First-principles data

* GdHfTa3C5 [R3m]: r2SCAN bulk modulus 266 GPa
* CsTaO2F2 [P4/mmm]: r2SCAN+rVV10 bulk modulus 94 GPa
* OsCr3B2 [Cm, no. 8]: r2SCAN bulk modulus 206 GPa
* WY2O6 [Cm, no. 8]: r2SCAN bulk modulus 177 GPa
* NiO [Fm-3m, no. 225]: r2SCAN bulk modulus 218 GPa; vs experimental value: bulk modulus 205 GPa
* Eu3TlO [Pm-3m]: r2SCAN bulk modulus 50 GPa
* FeTbH3 [Pm-3m, no. 221], treated as non-magnetic: PBE bulk modulus 130 GPa
* NdZrB2S [P3m1]: PBE bulk modulus 142 GPa
* ZrLi2As2 [P-3m1, no. 164]: r2SCAN bulk modulus 62 GPa
* NiSiO3 [R-3, no. 148]: r2SCAN bulk modulus 243 GPa
* ZrHf3BN3 [Pm-3m, no. 221]: r2SCAN bulk modulus 246 GPa
* NaLiN6 [C2/m, no. 12], treated as non-magnetic: r2SCAN bulk modulus 32 GPa
* V2ScB4 [Immm, no. 71]: r2SCAN bulk modulus 242 GPa
* Fe2PrSiC [Cmcm, no. 63]: PBE bulk modulus 145 GPa
* V2La3N6 [I4/mmm, no. 139]: r2SCAN bulk modulus 163 GPa
* CdNaF3 [R3c, no. 161]: r2SCAN bulk modulus 58 GPa
* AlNaF4 [Cmcm, no. 63]: r2SCAN bulk modulus 74 GPa
* CoSr2O2Br2 [I4/mmm, no. 139]: r2SCAN+rVV10 bulk modulus 51 GPa
* Ba2Sr2Hg3O7 [R-3m]: r2SCAN bulk modulus 61 GPa
* BaYCuSe3 [Cmcm]: r2SCAN+rVV10 bulk modulus 53 GPa
* Cu2Pt2Ca3Si4 [Immm, no. 71]: r2SCAN bulk modulus 96 GPa
* V2GdB6 [Immm, no. 71]: PBE bulk modulus 218 GPa
* VTaN2 [P-6m2, no. 187]: r2SCAN bulk modulus 347 GPa
* CrRbO2 [R-3m, no. 166]: r2SCAN+rVV10 bulk modulus 131 GPa
* GdRu4Ge4Sb2 [I-42m]: r2SCAN bulk modulus 150 GPa
* BiSrCs [P63/mmc, no. 194]: r2SCAN+rVV10 bulk modulus 24 GPa
* RbBeP [P63/mmc]: r2SCAN+rVV10 bulk modulus 48 GPa
* InScTe2 [P-3m1, no. 164]: r2SCAN+rVV10 bulk modulus 36 GPa
* Ga8CoY2 [P4/mmm, no. 123]: r2SCAN bulk modulus 86 GPa
* K3Sc3Zr2O10 [Cm]: r2SCAN+rVV10 bulk modulus 82 GPa
* ThHo2AsSe2 [Immm, no. 71]: r2SCAN bulk modulus 92 GPa
* Ni2Sc2Lu2C5 [Pmm2, no. 25]: r2SCAN bulk modulus 157 GPa